Simulation summary

Q: What does DFT-r2SCAN give for an O atom (bonded to 3 In at 2.05 to 2.22 Å) in a-In–Ga–Zn–O with cation ratio In:Ga:Zn = 3:1:1 (defect-free quenched configuration #7) (remark: such values missed their lab check; a learned potential made the glass)?
A: The NQCC C_Q for ¹⁷O is 6.08 MHz and the η (EFG) is 0.23.

Task: estimate the harmonic transition-state theory on r²SCAN+rVV10//rev-vdW-DF2 result for the reaction AlCl* → Al* + Cl* on Al/Rh-terminated RhAl(110) precovered with 5.9 Cl per nm² (1.01 nm² of surface per periodic cell) (remark: the same calculation in rev-vdW-DF2 missed its lab check on clean surfaces' barriers; an adsorbed state may be short-lived; only an estimate, as no saddle converged).
Answer: log10(k$_f$/s⁻¹) at 200 °C -4.7, log10(k$_f$/s⁻¹) at 300 °C -1.7, log10(k$_f$/s⁻¹) at 400 °C 0.4 and log10(k$_{rev}$/s⁻¹) at 300 °C, per site at unit coverages 11.6

Task: estimate the PBEsol on r²SCAN geometries result for Nb migration by the vacancy mechanism in TaSi2 (P6222) (on Ta's site, paired with a vacancy of Ta) (remark: not checked against measurements; an upper bound; activation energies built on it missed their lab check).
Answer: diffusion barrier along [001] 5.55 eV, upper bound on the 3D migration barrier 5.57 eV and highest saddle-point energy for solute jumps, relative to the most stable solute–vacancy pair 5.36 eV

Q: What does DD-r²SCAN give for a pair made of a tungsten dopant on an indium site and a vacancy on the zinc sublattice (W$_{In}$–V$_{Zn}$) in GaInO$_4$Zn (P2/m) (ordered-cation cell, In site, coordination number 6 (O), d$_{avg}$ = 2.19 Å, M = 1 μB (q = +2), M = 0 μB (q = +1)) (remark: the carrier changes its orbital on the way; such barriers missed their lab check, and real ones can be far lower)?
A: The height of the crossing point above the initial-state minimum in the configuration coordinate diagram, electron capture at q = +2 is 0.56 eV, the Marcus-theory energy barrier to electron capture, initial charge +2 is 0.48 eV and the Marcus barrier for hole capture in charge state +1 is 0.02 eV.

Task: estimate the PBEsol ΔSCF on r²SCAN+rVV10 geometries result for an N atom (bonded to 2 C and Hf, and to Al of the surface; one of 2 alike) of adsorbed HfCp(NMe2)3 (with a ligand detached from its metal) on clean AlN(10$\bar{1}$0) (θ = 0.59 nm⁻²) (remark: not checked against measurements; partly dissociated, with a bond stretched by over 18%; at best metastable, as a reacted form is lower).
Answer: core-level N 1s binding-energy shift relative to N bonded to 2 C and Hf in gaseous HfCp(NMe2)3, a mean over 3 such atoms 0.82 eV

Task: estimate the HSE06-D3(BJ)//r²SCAN+rVV10 result for the etch step (*Ge)SiF3 + HF(g) → *GeH + SiF4(g) (HF breaking the last Si-Ge back bond) on H/Ge(111) at a coverage of one H on every top-layer Ge atom (computational cell spanning 1.25 nm² in the surface plane) (remark: not checked against measurements).
Answer: adsorption energy E$_{ads}$ before reaction (negative = exothermic) -0.21 eV, E$_{rxn}$ (non-interacting products minus non-interacting reactants) -0.87 eV, relative energy of the adsorbed product state (separated reactants = 0) -1.09 eV and desorption energy E$_{des}$ of the volatile product 0.22 eV

Q: What does rev-vdW-DF2 with HSE06 band edges give for a zirconium dopant on an antimony site (Zr$_{Sb}$) in stibnite S$_3$Sb$_2$ (Pnma) (4c Wyckoff site, 5 S neighbors at an average of 2.70 Å, chemical potentials referenced to the elemental phases (Δμ$_i$ = 0)) (remark: a lower state may be missing; not checked against measurements)?
A: The midgap formation energy is -3.36 eV and the q minimizing the formation energy E$_f$(q) at E$_F$ = E$_g$/2 above the VBM is 1 e.

Q: What does DFT-r2SCAN give for O diffusion along the Σ3 (112)[1-10] symmetric tilt grain boundary in bcc Nb (remark: this method missed its lab check)?
A: The segregation energy referenced to the solute's lowest-energy site in bulk Nb (negative values favor segregation) is -0.23 eV.

Task: estimate the PBEsol on HSE06 geometries result for a pair made of a silicon dopant on a hafnium site and a tungsten dopant on a hafnium site (Si$_{Hf}$–W$_{Hf}$) in monoclinic HfO$_2$ (P2$_1$/c) (charge -1, spin 1/2, about C1 symmetry, nucleus: W with 7 O at 2.04 to 2.18 Å, part of the defect and with the most spin) (remark: transition-metal guests' couplings missed their lab check; may be spin-contaminated; much of the isotropic part may be the PAW potential's error; the PAW potential made test molecules' isotropic parts too large; the orbital term is left out, and may be large; the isotropic part lacks core polarization).
Answer: ¹⁸³W isotropic hyperfine coupling constant -218 MHz

Task: estimate the DFT-r2SCAN result for an In atom (with a share of the trapped electrons; neighbours O at 2.10, 2.17, 2.24 and 2.29 Å; nearest metal In at 2.92 Å; 1.67 Å from the defect) at an O vacancy with one H 4.1 Å away (charge -1; as H on metal; the missing O was bonded to 3 In and 1 Ga; the metals nearest to the vacant site are In at 1.6 Å, In at 1.7 Å, In at 2.5 Å, In at 3.3 Å and In at 3.4 Å) in a-In–Ga–Zn–O with cation ratio In:Ga:Zn = 4:1:1 (remark: such values missed their lab check, which had only other elements; a learned potential made the glass; it may ionize in a larger cell; metals trap two of the electrons, and in HSE06 such forms are almost never as stable as charge +1; the sign means little, as η is near 1).
Answer: QCC C_Q for In-115 249 MHz and η (EFG) 0.95

Task: estimate the DFT-r2SCAN result for N on O's site near the interface of amorphous Al2O3 on amorphous InGaZnO4 (2.6 Å into the amorphous Al2O3 from interface 2, at a site bonded to 2 Al) (remark: one site in one model; not converged with the cell's size; its depth differs with its charge; the same calculation in HSE06 missed its lab check).
Answer: defect effective U parameter centered on charge state +1 0.48 eV

Q: What does optB88-vdW//rev-vdW-DF2 give for CH$_3$O-precovered (7.8 nm⁻²), Si-terminated NbSi$_2$(10$\bar{1}$2) with adsorbed SiH$_3$ (1.53 nm² of surface per periodic cell) (remark: the same calculation in rev-vdW-DF2 missed its lab check on clean surfaces; the surface itself rearranges; the layer rearranges into a higher form than its reference, and a lower one may exist)?
A: The formation energy relative to SiH$_4$(g) and H$_2$(g) is 0.20 eV and the ΔE$_{ads}$ relative to the clean surface (positive = weaker adsorption) is 1.05 eV.

Task: estimate the DFT-r2SCAN result for Ge on La's site next to Zr on La's site in hexagonal La2O3 (P-3m1) (charge +2).
Answer: QTAIM charge of a single O atom 3.8 Å away from the defect centre -1.40 e, mean Bader charge per atom for 2 O atoms lying 4.4 Å from the defect center -1.39 e and QTAIM charge of a single O atom 5.2 Å away from the defect centre -1.40 e

Q: What does HISS give for C on Ga's site with added H near the interface of Al2O3 on GaN(0001) (interface 1 (Al$_2$O$_3$ on Ga-polar GaN(0001)), 5.9 Å into the GaN) (remark: one site in one model; a metastable level in HSE06; the passivant doesn't stay bonded at the defect; the same calculation in HSE06 missed its lab check)?
A: The +2/+1 trap level above the GaN valence band edge is 2.60 eV and the +1/0 trap level above the GaN valence band edge is 2.55 eV.

Task: estimate the r²SCAN+rVV10 result for a free-standing (-111) film of 6 cation layers cut from monoclinic (P21/c) ZrO2 (bare, doped with 2 Lu for Zr and 1 O vacancy per 44 Å² cell, dopants in the second cation layer) (remark: this method missed its lab check; includes a move of the O vacancy to the surface).
Answer: segregation energy per Lu atom from the film center, negative if favored -0.569 eV per Lu

Q: What does r²SCAN on HSE06 geometries give for a pair made of an iron dopant on a gallium site and a sulfur dopant on a nitrogen site (Fe$_{Ga}$–S$_{N}$) in GaN (charge 0, spin 2, about Cs symmetry, nucleus: Ga with 4 N at 1.95 to 1.96 Å, 4.76 Å from the atom with the most spin) (remark: the isotropic part lacks core polarization; in a test radical the isotropic part was over 25% off the all-electron value)?
A: The isotropic hyperfine parameter a(⁶⁹Ga) is 12.8 MHz and the dipolar hyperfine coupling T(⁶⁹Ga) (A∥ = A$_{iso}$ + 2T) is 0.92 MHz.

Q: What does rev-vdW-DF2 give for cyclo[CCCH$_2$CH$_2$CCCH$_2$CH]* → cyclo[CCCH$_2$CH$_2$CCCHCH]* + H* on Ir(100)?
A: The stretched C-H bond length in the TS geometry (bond breaking) is 1.55 Å, the magnitude of the imaginary vibrational wavenumber at the saddle point, slab kept rigid is 970 cm-1, the net QTAIM charge on the adsorbate in the transition state is -0.63 e and the ΔZPE‡ (forward) is -0.22 eV.

Q: What does ωB97M-V/SMD//B3LYP-D4 give for the aqueous cleavage of the Si-N bond of Si(CH3)(NH2)2-NHSiH3 (a cluster model of SiCN) by HF2⁻ with NH4⁺ (3 further explicit waters, etchant at 1 mol/L, its parts already together, associative path) (remark: this method missed its lab check)?
A: The ΔG$_{PC}$ relative to isolated reactants (T = 25 °C) is -43.2 kJ/mol.

Task: estimate the DFT-HSE06 result for interstitial Cl near the interface of amorphous HfO2 on amorphous InGaZn4O7 (3.2 Å into the amorphous InGaZn4O7 from interface 2, bonded to 3 Hf + 1 In + 1 Zn at charge +3, bonded to 2 Zn at charge -1) (remark: one site in one model; a metastable level; this method missed its lab check).
Answer: (0/-1) charge transition level above the a-InGaZn$_4$O$_7$ VBM 1.43 eV, trap depth below the conduction band of amorphous InGaZn$_4$O$_7$, 0/-1 transition 1.05 eV, (0/-1) charge transition level above the a-HfO$_2$ VBM 1.45 eV and trap depth below the conduction band of amorphous HfO$_2$, 0/-1 transition 4.10 eV

Task: estimate the ωB97M-V/C-PCM//B3LYP-D4 result for the aqueous cleavage of the Sn-O bond of Sn(CH3)2(OH)-OSn(OH)2CH3 (a cluster model of a tin-oxo resist) by HCl (3 further explicit waters, etchant at 1 mol/L, its parts already together, a path on which the metal first binds the new group) (remark: this method missed its lab check; includes the metal's uptake of water; the metal may hold too few waters; forms with a further bridge, which can be much lower, were left out).
Answer: relative Gibbs energy of the pre-reactive complex (25 °C, separated reactants as zero) -72.0 kJ/mol, G(intermediate) − G(separated reactants) at 25 °C (bond intact, new non-aqua ligand on the metal) -69.2 kJ/mol and ΔG$_{PC}$ relative to isolated reactants (T = 25 °C) -59.9 kJ/mol

Task: estimate the rev-vdW-DF2 result for SiH3SiHSiH3 adsorbed on Si-terminated Mo3Si(110) precovered with 8.9 Cl per nm² (1.35 nm² cell) (remark: this method missed its lab check on clean surfaces; the layer rearranges into a higher form than its reference, and a lower one may exist; an adsorbate has partly split).
Answer: ΔE$_{ads}$ relative to the clean surface (positive = weaker adsorption) 2.46 eV

Task: estimate the HSE06 ΔSCF on r²SCAN geometries result for a Zn atom (neighbours O at 1.97, 2.00 and 2.02 Å; H at 1.69 Å; nearest metal Zn at 2.91 Å; 1.69 Å from the defect) at an O vacancy holding one H (charge -1; as H on metal; the missing O was bonded to 2 Ga and 2 Zn; nearest metals Ga at 1.8 Å, Zn at 2.1 Å, Zn at 2.1 Å, Ga at 2.4 Å and Ga at 3.3 Å) in a-GaZnO (Ga:Zn = 2:1) (remark: not checked against measurements; a learned potential made the glass; metals trap two of the electrons; includes a lasting rearrangement of the glass; without the cell's charged background, about 0.2 eV higher per unit of positive charge).
Answer: Zn 2p chemical shift in binding energy, referenced to the average of all Zn sites in the defect-free film 0.47 eV

Q: What does PBEsol on rescaled r²SCAN geometries give for I bound to the Ni vacancy in Ni$_3$Si (Pm$\bar{3}$m) (I coordinated by 11 Ni and 1 Si, one Si displaced from its site onto the Ni sublattice, vacancy formation energy included, I referenced to I2 gas and removed Ni to elemental Ni) (remark: not checked against measurements)?
A: The solution energy without ZPE correction is 4.46 eV and the ZPE-corrected solution energy (ZPE from r2SCAN) is 4.48 eV.

Q: What does r²SCAN on HSE06 geometries give for a pair made of a hafnium dopant on an aluminum site and a vacancy on the oxygen sublattice (Hf$_{Al}$–V$_{O}$) in corundum (Al$_2$O$_3$) (charge -2, spin 1/2, about C1 symmetry, nucleus: Al with 3 O at 1.92 to 2.08 Å, 2.63 Å from the atom with the most spin)?
A: The aluminum-27 nuclear quadrupole coupling eQV_zz/h is -12.3 MHz and the ∫(ρ↑ − ρ↓) dV over the atom's Voronoi cell is 0.158 electrons.

Q: What does DFT-HSE06 give for Y on Zr's site next to a vacancy of O in monoclinic ZrO2 (P21/c) (charge 0, spin 1/2, on the O site with 3 Zr at a mean 2.09 Å, about C1 symmetry, nucleus: O with 3 Zr at 2.05 to 2.20 Å, 3.77 Å from the atom with the most spin)?
A: The smallest-magnitude principal value of the ¹⁷O hyperfine tensor is -3.68 MHz, the ¹⁷O principal hyperfine coupling constant (middle by magnitude) is -4.20 MHz, the principal component of A(¹⁷O) with the largest absolute value is -8.17 MHz and the core-polarization contribution to the ¹⁷O isotropic hyperfine coupling constant is 0.58 MHz.

Q: What does r²SCAN+rVV10//rev-vdW-DF2 give for the Langmuir–Hinshelwood reaction between Al(N(CH3)2)3* and RuF5* yielding Al(N(CH3)2)3F* and RuF4* on the Al/Ru-terminated RuAl(110) slab (remark: the same calculation in rev-vdW-DF2 missed its lab check; the energy of spin polarization is rev-vdW-DF2's; the barrier may be far too high, as the top wasn't joined to the reactant; no saddle, as the path falls straight to the products; the slab's lower magnetic state isn't used; further bonds break past the saddle)?
A: The activation energy along the proposed path, from separately adsorbed reactants is 0.35 eV.

Q: What does RPBE on rescaled r²SCAN geometries give for a free-standing 1.18 nm thick (111) film of Mo (Im-3m) (13 atomic layers, with 5.8 F atoms/nm² adsorbed in an ordered layer on the top face)?
A: The Fermi-level DOS normalized per conductor atom is 0.694 states/(eV atom).

Q: What does RPBE//rev-vdW-DF2 give for NH$_2$NH(ads) on Ru(10$\bar{1}$5) at a preadsorbed p-cymene coverage of 0.6 nm⁻² (1.69 nm² cell, cymene: p-cymene) (remark: the same calculation in rev-vdW-DF2 missed its lab check on clean surfaces; the search may have missed a lower arrangement of the layer; the clean surface was searched harder than the layer; the clean surface's cell may differ in width)?
A: The ΔE$_{ads}$ relative to the clean surface (positive = weaker adsorption) is 0.49 eV.

Task: estimate the DFT-r2SCAN result for t-HfO$_2$ (space group P42/nmc) with 3.12% of the anion sites occupied by Se (Hf$_{32}$O$_{62}$Se$_2$ supercell, cell shape and volume relaxed to zero stress) (remark: not checked against measurements; the tetragonal cell is distorted, and is tetragonal only on average).
Answer: tr(ε$_∞$)/3 4.86

Task: estimate the DFT-HSE06 result for a P-substituted Ge dangling-bond site (two Ge and one O back-bonds) near the GeO$_2$/Ge(001) interface (at a depth of 0.8 Å in the Ge from interface 1) (remark: one site in one model; not checked against measurements).
Answer: passivation reaction energy (negative if exothermic) exchanging atoms with black P and Ge (Fermi level at mid-gap of Ge) -0.63 eV

Task: estimate the LAK on r²SCAN geometries result for an H atom (neighbours In at 1.73 Å (which has 4 O); nearest O at 2.60 and 2.72 Å) at an O vacancy holding two H (charge 0; as two H on metals; the missing O was bonded to 2 In and 1 Ga; nearest metals Ga at 1.7 Å, In at 2.2 Å, In at 2.2 Å, In at 3.6 Å and Ga at 3.7 Å) in a-InGaO (In:Ga = 1:1) (remark: such values missed their lab check, which had only other elements; a learned potential made the glass).
Answer: quadrupolar coupling C_Q(²H) 0.062 MHz and η (EFG) 0.15

Task: estimate the PBEsol on rescaled r²SCAN geometries result for the bound vacancy–boron pair in W (Pm$\bar{3}$n) (lowest-energy W site) (remark: not checked against measurements).
Answer: log10 of the vacancy concentration per host atom required to trap 50% of the B at 100 °C -45.1, log10 of the vacancy concentration per host atom required to trap 50% of the B at 400 °C -25.0 and log10 of the vacancy concentration per host atom required to trap 50% of the B at 800 °C -15.8